We ran strained cells' stresses (r²SCAN+rVV10) on GeHg2Te4 (#82) (temperature: 600, bands: hse06, carriers: electrons, doping: 19) and found that its P-wave modulus M as provided to AMSET is 55 GPa.
When Ba2BiCu (#225) (temperature: 300, bands: hse06, carriers: electrons, doping: 19) is calculated with strained cells' stresses (r²SCAN+rVV10), the P-wave modulus M as provided to AMSET is 52 GPa.
When Au3P6Sn5 (#217) (temperature: 600, bands: hse06, carriers: holes, doping: 19) is calculated with strained cells' stresses (r²SCAN+rVV10), the P-wave modulus M as provided to AMSET is 114 GPa.
When Cu3TaTe2Se2 (F-43m) (temperature: 900, bands: hse06, carriers: electrons, doping: 19) is calculated with strained cells' stresses (r²SCAN), the P-wave modulus M as provided to AMSET is 69 GPa.